{"formula": "gaseous MoEtCl", "case": "name: chloro(ethyl)molybdenum", "xc": "ωB97M-V without VV10//ωB97X-D3(BJ)", "remark": "not checked against measurements", "isotropic static electronic polarizability [Å^3]": 12.7}